the transition state of the gas-phase ligand exchange SiBr4 + Zn(C2H5)2 → SiBr3CH2CH3 + Zn(C2H5)Br, singlet path by ωB97X-D3(BJ) -> length of the developing zinc–bromine bond 2.74 Å, MBO(Zn···Br) for the bond being formed 0.23